First-principles data

B3 aluminium arsenide, oxygen on the arsenic site adjacent to an aluminum vacancy, defect charge of -2 by DFT (r2SCAN) (remark: such values missed their lab check; one k-point can split like atoms by about 0.3 eV) => initial-state As 3d core-level shift (CLS) in binding energy vs. pristine bulk, mean over 3 atoms 3.1 Å from the defect centre -1.44 eV, initial-state As 3d core-level shift (CLS) in binding energy vs. pristine bulk, mean over 4 atoms 3.9 Å from the defect centre -0.43 eV, initial-state As 3d core-level shift (CLS) in binding energy vs. pristine bulk, mean over 3 atoms 4.8 Å from the defect centre -0.38 eV